DFT results

HfNiPb (space group F-43m), neutral nickel vacancy by DFT (r2SCAN) → change in net magnetic moment per vacancy 0.00 Bohr magnetons
CuZn3Zr4N8 (space group Cm), neutral nitrogen vacancy by DFT (r2SCAN) → change in net magnetic moment per vacancy 0.85 Bohr magnetons
CaBi2O4 (space group C2/m), neutral Bi vacancy by r2SCAN+rVV10 → change in net magnetic moment per vacancy 1 Bohr magnetons
CsTaMoSe2S2 (space group Pmm2), neutral Se vacancy by r2SCAN+rVV10 → change in net magnetic moment per vacancy 0.00 Bohr magnetons
CeHfO2N (space group Pna21), neutral nitrogen vacancy by DFT (r2SCAN) → change in net magnetic moment per vacancy 0.16 Bohr magnetons
ZrTeO5 (space group C2/c), neutral oxygen vacancy by DFT (r2SCAN) → change in net magnetic moment per vacancy 0.00 Bohr magnetons
LaP3O9 (space group C2221), neutral lanthanum vacancy by DFT (r2SCAN) → change in net magnetic moment per vacancy 1 Bohr magnetons
AlTiGeO4(AsO4) (space group P31), neutral oxygen vacancy by hybrid DFT (HSE06) → change in net magnetic moment per vacancy 0.00 Bohr magnetons